Calculations on the aqueous cleavage of the Si-O bond of SiF3-OSi(OH)3 (a cluster model of SiO2) by OH⁻ (1 further explicit water, etchant at 1 mol/L, associative path) with DLPNO-CCSD(T)/CBS//B3LYP-D4 plus ωB97M-V/SMD solvation (remark: this method missed its lab check; with so few waters the separated reactants lie too high, so the etchant seems too reactive) yield a ΔG_RC relative to isolated reactants (T = 25 °C) of -40.9 kJ mol⁻¹, a ΔG at 25 °C from the separated reactants to the first transition state (Si–O bond formation with hydrogen transfer) of -34.1 kJ mol⁻¹, a ΔG for forming the first intermediate, an adduct, from the separate reactants at 25 °C of -108.7 kJ mol⁻¹, a Gibbs free energy change ΔG on going from the separated reactants to the second TS (Si–O bond formation) at 25 °C of -76.4 kJ mol⁻¹, a ΔG of the second intermediate vs. separated reactants (adduct, 25 °C) of -73.1 kJ mol⁻¹ and a relative Gibbs energy of TS3 (Si-O scission and H transfer, 25 °C, separated reactants = 0) of -11.0 kJ mol⁻¹. Calculations on Ge-Si oxidation in GeH3-SiH3 (cluster model for SiGe) by peroxyethanoic acid with added HF, aqueous (1 mol dm⁻³ preassociated etchant, 3 further water molecules treated explicitly, oxidation in one elementary step) with PBE0-D3(BJ)/SMD//B3LYP-D4 (remark: this method missed its lab check) yield a ΔG_RC relative to isolated reactants (T = 25 °C) of 25.7 kJ mol⁻¹, a ΔG‡ relative to separated reactants for Ge-O bond formation, Si-O bond formation, Ge-Si bond breaking, O-O bond breaking and H transfer, 25 °C of 104.1 kJ mol⁻¹ and a Gibbs energy ΔG of the post-reactive complex relative to the reactants at infinite separation (25 °C) of -396.5 kJ mol⁻¹. Calculations on the aqueous cleavage of the Ta-N bond of TaO(OH)2-NHTaO(OH)2 (a cluster model of the oxidised surface of a nitride of Ta) by H2O2 (keeping its O-O bond) (3 further explicit waters, etchant at 1 mol/L, a path on which the metal first binds the new group) with PBE0-D3(BJ)/SMD//B3LYP-D4 (remark: this method missed its lab check; includes the metal's uptake of water; the metal may hold too few waters; forms with a further bridge, which can be much lower, were left out) yield a ΔG_RC relative to isolated reactants (T = 25 °C) of -83.9 kJ mol⁻¹, a first transition-state free energy referenced to the reactants at infinite separation (tantalum–oxygen bond formation, 25 °C) of -74.6 kJ mol⁻¹, a Gibbs free energy at 25 °C of intermediate Int1 (after the metal binds a new ligand other than water, before bond cleavage) referenced to the infinitely separated reactants of -86.5 kJ mol⁻¹ and a Gibbs free energy of the second intermediate (bond intact, new non-water ligand on the metal) relative to the separated reactants at 25 °C of -86.9 kJ mol⁻¹. Calculations on HF2⁻ attack on a GeH2(SiH3)-SiH3 cluster representing SiGe with Ge–Si bond rupture in aqueous medium (no additional explicit H2O molecules, 1 mol/L etchant, direct route without an adduct) with ωB97M-V/C-PCM//B3LYP-D4 (remark: this method missed its lab check; with so few waters the separated reactants lie too high, so the etchant seems too reactive) yield a ΔG_RC relative to isolated reactants (T = 25 °C) of 25.3 kJ mol⁻¹, a Gibbs energy of the transition state relative to the separated reactants (2 Ge-F bonds form, Ge-Si breaks and H transfer, 25 °C) of 142.7 kJ/mol and a Gibbs energy ΔG of the post-reactive complex relative to the reactants at infinite separation (25 °C) of 16.9 kJ mol⁻¹.